Crystal, Space group, Case, Theory, Calculated largest eigenvalue gap in the neighborhood of the Fermi level [eV], Calculated energy separation between the highest filled and lowest empty states [eV], expt.
chalcopyrite AgGaTe2, -, "substitutional germanium on the gallium site (GeGa), substituted fraction x = 1/8", HSE06, 0.533, 0.000, "undoped AgGaTe2 (chalcopyrite, I-42d): band gap 1.32 eV (300 K)"
Ga3PAs2, C222, "neutral phosphorus vacancy (VP), 24-atom simulation cell", HSE06, 0.467, 0.000, -
HfSnS2Se2, C2, -, HSE06, 0.722, 0.722, -
delafossite AgInO2, R-3m, "substitutional thallium on the indium site (TlIn), substituted fraction x = 1/7", HISS, 2.278, 2.278, "undoped AgInO2 (α, delafossite, R-3m): band gap 1.92 eV"